DFT results

1. MgCp2 adsorbed on 4H-SiC(0001), with one H on each top Si atom, adsorbed as the whole molecule, 1.02 per square nanometre: rev-vdW-DF2//r2SCAN+rVV10 (remark: not checked against measurements) adsorption energy (negative if bound) -0.35 eV
2. SiMe3Cl adsorbed on Si(100)-(2×1), with one Br on each dimer atom, adsorbed as the whole molecule, 0.85 per square nanometre: RPBE-D3//r2SCAN+rVV10 (remark: not checked against measurements) adsorption energy (negative if bound) -0.34 eV
3. N2 adsorbate on D0₂₃-type ZrAl3(110), Al termination: optB88-vdW//rev-vdW-DF2 (remark: the same calculation in rev-vdW-DF2 missed its lab check) adsorption energy E_ads (negative = bound) -0.80 eV, formation energy referenced to gas-phase NH3 and H2 0.75 eV
4. SiMe3(NHSiMe3) adsorbed on fluorinated anatase TiO2(101), with 5.2 terminal F and 5.2 bridging F per nm², adsorbed as the whole molecule, 0.86 per square nanometre: HSE06-D3//r2SCAN+rVV10 (remark: not checked against measurements; the program warned about an electronic state; the gap nearly closes, so it's sensitive to the cell and method) adsorption energy (negative if bound) -0.67 eV
5. MoCl5 on clean GaN(10-10), adsorbed as the whole molecule, 1.01 per square nanometre: r2SCAN+rVV10 (remark: not checked against measurements; partly dissociated, with a bond stretched by over 18%; at best metastable, as a reacted form is lower in r2SCAN+rVV10) adsorption energy (negative if bound) -4.64 eV
6. RhCp(CO)2 adsorbed on Rh(211) precovered with 11.2 H per nm², A = 1.78 nm²: r2SCAN+rVV10//rev-vdW-DF2 (remark: the same calculation in rev-vdW-DF2 missed its lab check on clean surfaces; an adsorbate's ring lies on the surface, and has nearly left its metal; the slab's lower magnetic state isn't used) adsorption energy E_ads (negative = bound) -4.30 eV
7. WCl5(ads) on freestanding ML-WSe2, adsorbed as the whole molecule, 0.66 per square nanometre: RPBE-D3//r2SCAN+rVV10 (remark: not checked against measurements; the gap nearly closes, so it's sensitive to the cell and method) adsorption energy (negative if bound) -0.62 eV
8. O2/InP(100)-(2×2), P dimers with one H apiece, adsorbed as the whole molecule, 0.72 per square nanometre: r2SCAN+rVV10 (remark: not checked against measurements; a bond of the surface opens) adsorption energy (negative if bound) -1.44 eV
9. MoO2Cl2 on the Si-terminated (110) surface of Mo3Si precovered with 16.3 O/nm², A = 1.35 nm²: rev-vdW-DF2 (remark: this method missed its lab check on clean surfaces; the surface itself rearranges; the layer rearranges into a higher form than its reference, and a lower one may exist; an adsorbed state may be short-lived; it may split as it lands; the layer has a lower arrangement that the search missed; the search may have missed a lower arrangement of the layer; may include a further rebuilding of the surface) adsorption energy E_ads (negative = bound) -2.84 eV
10. NO–TiSi2(131) adsorption system (Strukturbericht C54 substrate, Si/Ti termination, Miller indices in the a < b < c setting): rev-vdW-DF2 (remark: this method missed its lab check) adsorption energy E_ads (negative = bound) -3.75 eV, formation energy relative to NH3(g), H2O(g) and H2(g) 0.47 eV
11. atomic I adsorbed on Si-terminated IrSi(011) (axes b < a < c) precovered with 5.1 F per nm², 1.57 nm² cell: RPBE//rev-vdW-DF2 (remark: the same calculation in rev-vdW-DF2 missed its lab check on clean surfaces) adsorption energy E_ads (negative = bound) -1.68 eV, change in adsorbate binding energy from the clean surface (positive = weakened, negative = strengthened) 0.46 eV
12. Mo(PF3)6* on H-precovered Mo(110), 4.6 H nm⁻², A = 1.75 nm²: rev-vdW-DF2 (remark: this method missed its lab check on clean surfaces; a ligand is bound by another atom than usual) adsorption energy E_ads (negative = bound) -0.66 eV
13. SiH2(NHtBu)2 adsorbed on fluorinated bixbyite In2O3(111), with 3.4 bridging F per nm², adsorbed as the whole molecule, 0.56 per square nanometre: rev-vdW-DF2//r2SCAN+rVV10 (remark: not checked against measurements; at best metastable, as a reacted form is lower in r2SCAN+rVV10) adsorption energy (negative if bound) -1.61 eV
14. Si2H6 on the fluorinated (111) surface of bixbyite Y2O3 carrying 3.1 bridging F atoms per nm², adsorbed as the whole molecule, 0.52 per square nanometre: rev-vdW-DF2//r2SCAN+rVV10 (remark: not checked against measurements) adsorption energy (negative if bound) -0.49 eV
15. SiH3CH3 adsorbed on Si-terminated CoSi2(111) precovered with 1.3 iPr-amd per nm², 1.49 nm² cell, iPr-amd: N,N'-diisopropylacetamidinate: rev-vdW-DF2 (remark: this method missed its lab check on clean surfaces) adsorption energy E_ads (negative = bound) -0.27 eV
16. AlH(CH3)2 adsorbed on Al/Sc-terminated Al3Sc(111) precovered with 2.5 Me-amd per nm², 2.03 nm² cell, Me-amd: N,N'-dimethylacetamidinate: optB88-vdW//rev-vdW-DF2 (remark: the same calculation in rev-vdW-DF2 missed its lab check on clean surfaces) adsorption energy E_ads (negative = bound) -1.69 eV
17. EtSH adsorbed on bare tetragonal W2N(001), of the β-Mo2N type, adsorbed as the whole molecule, 0.68 per square nanometre: vdW-DF2 (remark: the same calculation in r2SCAN+rVV10 missed its lab check; the surface is metastable, as it has a lower form; at best metastable, as a reacted form is lower in r2SCAN+rVV10) adsorption energy (negative if bound) -1.19 eV
18. atomic I adsorbed on Al-terminated θ-CuAl2(001) precovered with 6.8 I per nm², A = 1.46 nm²: optB88-vdW//rev-vdW-DF2 (remark: the same calculation in rev-vdW-DF2 missed its lab check on clean surfaces; the surface itself rearranges) adsorption energy E_ads (negative = bound) -1.59 eV, change in adsorbate binding energy from the clean surface (positive = weakened, negative = strengthened) 1.24 eV
19. Ta(NtBu)(NEt2)3 adsorbed on hydroxylated rutile SnO2(110), with 4.7 terminal OH and 4.7 bridging OH per nm², coverage 0.58 per nm², intact: rev-vdW-DF2//r2SCAN+rVV10 (remark: not checked against measurements; the gap nearly closes, so it's sensitive to the cell and method; depends on the slab's thickness; at best metastable, as a reacted form is lower in r2SCAN+rVV10) adsorption energy (negative if bound) -0.98 eV
20. HfCp2Cl2 adsorbed on Si-terminated HfSi(210) (axes b < c < a): optB88-vdW//rev-vdW-DF2 (remark: the same calculation in rev-vdW-DF2 missed its lab check) adsorption energy E_ads (negative = bound) -2.07 eV, E_f (vs. Hf(s), CH4(g), HCl(g), H2(g)) 4.42 eV
21. Mo(C6H6)2 adsorbate on a tetragonal MoSi2(112) slab with Si termination and a pre-existing Mo adlayer of 19.4 atoms nm⁻², A = 1.65 nm²: rev-vdW-DF2 (remark: this method missed its lab check on clean surfaces; the surface itself rearranges; an adsorbed state may be short-lived) adsorption energy E_ads (negative = bound) -6.56 eV
22. Zr(NEtMe)4 adsorbed on Si0.5Ge0.5(100), with OH on each dimer's Si and H on its Ge, on alternate sides of the row, adsorbed as the whole molecule, 0.41 per square nanometre: rev-vdW-DF2//r2SCAN+rVV10 (remark: not checked against measurements; one random arrangement of the alloy; at best metastable, as a reacted form is lower in r2SCAN+rVV10) adsorption energy (negative if bound) -0.93 eV
23. HBr(ads) on freestanding ML-MoSe2, adsorbed as the whole molecule, 0.66 per square nanometre: r2SCAN+rVV10 (remark: not checked against measurements) adsorption energy (negative if bound) -0.18 eV
24. HNMe2 adsorbed on β-Si3N4(0001) with 6.0 Cl and 6.0 NH per nm², adsorbed as the whole molecule, 0.67 per square nanometre: ωB97M-V//r2SCAN+rVV10 (remark: not checked against measurements) adsorption energy (negative if bound) -0.33 eV